Simulation summary

compound & space group & case & theory & result \\
\hline
LaYSbTe & R3m & - & MACE-MPA-0 (machine-learned potential) & volume 32.1 Å³ per atom \\
In2AlP2Sb & P3m1 & - & SCAN+rVV10 & ΔH$_{f}$ -0.25 eV atom⁻¹ \\
Zr$_{2}$AgAl & Cmmm & - & HSE03 & volume 19.4 Å³ per atom \\
Hf$_{2}$N$_{2}$Se & P6$_{3}$/mmc & - & LMBJ & directionally averaged hole effective mass (harmonic mean) 0.470 m_0 \\
Sr2Fe2OS2Br2 & I4/mmm & - & r²SCAN+rVV10 & net magnetic moment μ 0.86 μB per atom \\
Pd3TeSe5 & P3m1 & - & rVV10 & electronic density of states near the Fermi level (within about 0.2 eV) 0.479 states/eV per atom; polycrystalline shear modulus in the Voigt-Reuss-Hill approximation 21.17 GPa; modulus of elasticity (Hill average) 57.09 GPa; second-order elastic constant C$_{11}$ 120.7 GPa; second-order elastic constant C$_{12}$ 52.60 GPa; second-order elastic constant C$_{13}$ 43.91 GPa \\
MgCd2Zn2S5 & Imm2 & +0.5% biaxial strain in the (001) plane & r2SCAN meta-GGA & volume 22.5 Å³ per atom \\
Ga$_{3}$AlPAs$_{3}$ & R3m & - & TM & volume 21.9 Å³ per atom \\